Computed values

1. Ni8Sb11Te5 (R3): r2SCAN heat of formation -0.2 eV per atom
2. B19 MoIr: r2SCAN heat of formation -0.3 eV per atom